1. TiPtSi (Pnma, orthorhombic), (010) face, thickness t = 3.8 Å: r2SCAN (remark: doubtful: it includes the strain energy of another functional's geometry) surface formation energy 2.25 J/m^2
2. InAlO3 (P63/mmc, hexagonal), (10-10) face, thickness t = 8.5 Å: PBEsol surface formation energy 1.05 J/m^2
3. alpha-tin monosulfide (Pnma, orthorhombic), (110) face, thickness t = 5.7 Å: LDA (remark: doubtful: it includes the strain energy of another functional's geometry) surface formation energy 0.57 J/m^2
4. ordered Hf0.5Zr0.5MoC2 (C2/m, monoclinic), (010) face, thickness t = 6.3 Å: PBEsol surface formation energy 3.08 J/m^2
5. zinc-blende gallium nitride, (110) face, thickness t = 7.9 Å: LDA surface formation energy 2.19 J/m^2
6. chalcopyrite CuGaSe2 (I-42d), (110) surface, 7.9 Å film: PET-OMat-S (machine-learned potential) surface formation energy 0.32 J/m^2
7. RuPtGeSi (P21, monoclinic), (001) face, thickness t = 9.9 Å: r2SCAN surface formation energy 1.61 J/m^2
8. BiCuSeO (P4/nmm, tetragonal), (100) face, thickness t = 7.9 Å: PBEsol+D3 (remark: doubtful: it includes the strain energy of another functional's geometry) surface formation energy 0.96 J/m^2
9. NbWSi4 (Cmmm, orthorhombic), (100) face, thickness t = 9.1 Å: PBEsol surface formation energy 2.40 J/m^2
10. niobium monohydride (I4/mmm, tetragonal), (001) face, thickness t = 7.9 Å: LDA (remark: doubtful: it includes the strain energy of another functional's geometry) surface formation energy 2.88 J/m^2
11. L11 NiCu, (10-10) face, thickness t = 5.7 Å: EAM (force field) surface formation energy 2.81 J/m^2
12. Fe2Si (I4/mmm), (001) surface, 17.6 Å film: PBEsol surface formation energy 3.16 J/m^2
13. rock-salt TiC (Fm-3m), (001) surface, 17.2 Å film: SevenNet-0 (machine-learned potential) surface formation energy 1.94 J/m^2; vs lab value: TiC (Fm-3m): mean surface energy = 1.19 J/m² (polycrystal)
14. In2CTe (R3m, rhombohedral), (11-20) face, thickness t = 5.9 Å: PET-MAD-S 1.6 (machine-learned potential) surface formation energy 0.67 J/m^2
15. zinc-blende cadmium telluride, (110) face, thickness t = 4.6 Å: PBEsol+D3 surface formation energy 0.38 J/m^2
16. HfSiO4 (Pmn21), (100) surface, 8.9 Å film: MACE-MPA-0+D3(BJ) (machine-learned potential) surface formation energy 1.26 J/m^2
17. NaBaP (P-62m, hexagonal), (10-10) face, thickness t = 20.4 Å: MACE-MPA-0+D3(BJ) (machine-learned potential) surface formation energy 0.81 J/m^2
18. thallium metavanadate (Pbcm, orthorhombic), (010) face, thickness t = 11.0 Å: PET-OMAD-S (machine-learned potential) surface formation energy 0.22 J/m^2
19. Ru3Ga (P63/mmc), (0001) surface, 8.6 Å film: LDA (remark: doubtful: it includes the strain energy of another functional's geometry) surface formation energy 2.13 J/m^2
20. B2 MgAu (Pm-3m, cubic), (110) face, thickness t = 6.9 Å: LDA (remark: doubtful: it includes the strain energy of another functional's geometry) surface formation energy 1.06 J/m^2
21. MgO (Fm-3m), (001) surface, 6.3 Å film: PET-OMat-S+D3(BJ) (machine-learned potential) surface formation energy 1.36 J/m^2; vs lab value: surface energy = 1.2 J/m² ((001) face, extrapolated to 0 K)
22. Heusler LuCu2In, (110) face, thickness t = 4.6 Å: PBE+D3(BJ) (remark: doubtful: it includes the strain energy of another functional's geometry) surface formation energy 1.64 J/m^2
23. TiIn (P-6m2), (11-20) surface, 4.6 Å film: PBE surface formation energy 0.95 J/m^2
24. w-boron nitride (P63mc, hexagonal), (11-20) face, thickness t = 3.8 Å: WC (remark: doubtful: it includes the strain energy of another functional's geometry) surface formation energy 3.09 J/m^2